Compound, Case, Theory, Remark, Result
amorphous In-Ga-Zn oxide (In:Ga:Zn = 2:1:2), O atom (of those within 4 Å) whose 1s level changes most at interstitial H (charge -1), LAK ΔSCF on r2SCAN geometries, "not checked against measurements; a learned potential made the glass; without the cell's charged background, about 0.2 eV higher per unit of positive charge; some sites aren't minima in HSE06; some sites include a lasting rearrangement of the glass; most sites probably have a lower form", "avg. ΔBE(O 1s) (28 sites, vs. mean O BE of the defect-free film) -0.41 eV; XPS binding-energy shift of O 1s from the oxygen average in the defect-free film (lowest value among 28 sites) -0.86 eV; maximum ΔEB(O 1s) over 28 sites, referenced to the mean for O in the defect-free film 0.89 eV; O 1s core-level shift (CLS) from the mean O 1s binding energy of the defect-free film, averaged over the 3 sites with 2 In and 2 Zn nearest neighbours -0.44 eV; ΔEB(O 1s) relative to the O average in the defect-free film (mean of the 4 sites coordinated to 3 In) -0.70 eV; mean O 1s binding energy of the 5 sites bound to 1 In, 1 Ga and 1 Zn minus that of all O atoms in the defect-free film -0.78 eV"
bare h-La2O3(0001), "O atom (bonded to H and C, and to La of the surface; donating an H bond to O) of intact adsorbed iPrOH, adsorbed at an areal density of 0.83/nm²", HSE06 ΔSCF on r2SCAN+rVV10 geometries, "its lab check passed, but had no case like this; a little less sure, as it converged slowly", "O 1s binding energy (referenced to the vacuum level of the adsorbate-free surface, calibrated to one measured line) 536.71 eV"
amorphous InGaZnO_x (In/Ga/Zn molar ratio 1/3/2), "O atom (bonded to 2 In, 1 Ga and 1 Zn; 3.37 Å from the defect) at an O vacancy (charge +2; the missing O was bonded to 2 Ga; nearest metals Ga at 1.6 Å, Ga at 2.7 Å, Zn at 2.8 Å, Ga at 3.1 Å and In at 3.5 Å)", DFT-r2SCAN, "not checked against measurements; a learned potential made the glass; includes a lasting rearrangement of the glass; without the cell's charged background, about 0.2 eV higher per unit of positive charge; with the core hole its sign may differ", "initial-state contribution to the O 1s binding energy shift from the average over O atoms in the defect-free film 0.08 eV; O 1s binding energy shift in the initial-state approximation, relative to the same atom without the defect -0.01 eV"
monoclinic HfO2, "N_O-N_O associate, O sites: CN = 3 to Hf, d_avg = 2.08 Å, and CN = 3 to Hf, d_avg = 2.08 Å, M = 2 μB (q = +2), 1 μB (q = +1)", DFT-HSE06, the spin is unsure, offset ΔQ of the potential energy curve minima for charge states +2 and +1 2.64 amu^½ Å; maximum displacement of any atom between the q = +2 and q = +1 geometries 0.13 Å
phosphosilicate glass (PSG) with P:Si = 1:8 (Si32P4O74 model), "reaction P-O + HBr → P-Br + H-O of one molecule with one P-O bond, reactant complex at one typical site, bond length 1.56 Å, attacked P bound to 4 O, leaving O bound to 1 P and 1 Si with a bond angle of 127°", r2SCAN+rVV10, the glass is a bond-switching model, atoms-in-molecules (AIM) charge on the P undergoing attack 3.76 e; net atomic charge of the leaving O from Bader analysis -1.60 e; AIM charge on the bromine atom from the reactant molecule -0.10 e; net Bader charge on the transferring H 0.13 e
a-GeO2, "reaction Ge-O + NH3 → Ge-NH2 + H-O of one molecule with one Ge-O bond, at the bond with the lowest-energy activated complex found", PBE0-D3(BJ) on r2SCAN+rVV10 geometries, "barely checked against measurements; a learned potential made the glass; probably about 0.2 eV too low, to judge by coupled cluster on molecules; not counting bonds whose product is barely a minimum", E_act with respect to the molecule's most favorable state next to the bond 0.59 eV
S on the Al site at the coincidence interface between IrAl(110) and O-terminated α-quartz SiO2(0001), "1 solute per 1.27 nm², 10:6 surface unit cell match, twist angle 0°, SiO2 strain 1.4% and -0.6%", DFT-PBEsol, "the same calculation in r2SCAN missed its lab check; an idealized interface, with no sites tried inside the SiO2; the partner has distorted; the conductor would break within itself first; the fracture surfaces are metastable; the bare oxygen-rich face may have a lower form", "ΔW_sep per solute atom (Rice-Wang), solute on the IrAl fracture surface, negative for embrittlement -3.15 eV"
a-InZnO (In:Zn = 2:1), "O atom (bonded to 3 In and 1 Zn; 3.56 Å from the defect) at an O vacancy (charge +2; the missing O was bonded to 1 In and 3 Zn; nearest metals Zn at 1.9 Å, Zn at 2.3 Å, Zn at 2.4 Å, In at 2.5 Å and In at 3.3 Å)", DFT-r2SCAN, "not checked against measurements; a learned potential made the glass; without the cell's charged background, about 0.2 eV higher per unit of positive charge; with the core hole its sign may differ", "initial-state contribution to the O 1s binding energy shift from the average over O atoms in the defect-free film 0.06 eV; O 1s binding energy shift in the initial-state approximation, relative to the same atom without the defect -0.09 eV"